Simulation summary

compound	space group	functional	remark	energy of formation [eV/atom]
SrCu2SiSe4	I-42m	BEEF-vdW	-	-0.73
CsRbPdH2	R3m	r²SCAN	-	-0.29
In2BNSb2	Cm	HSE06	-	0.15
LaTiAs	P4/nmm	HSE06	-	-1.07
NbIn2	P4/mmm	r²SCAN	-	-0.09
BiTaO4	P2/c	optPBE-vdW	-	-2.44
BaPb2V6O18	C2	HSE06	-	-2.36
Be4Se3S	Amm2	RPA@r²SCAN	-	-1.05
Nb2PtAu	I4/mmm	N12	-	-0.32
ReCrB2	Amm2	OFR2	-	-0.32
As2S2Se	Pnnm	mBEEF	doubtful: it includes the strain energy of another functional's geometry	0.04
CaYPt4Zn2	P-6m2	optB88-vdW	-	-0.89
CoPdP	P4/nmm	HSE06	-	-0.53
MgZnS2	R3m	PBEsol	-	-1.10
Sc5Ni3	P4/mmm	PET-OMat-S (machine-learned potential)	-	-0.36
Sc2Nb2SnGe	Imma	r²SCAN	-	-0.59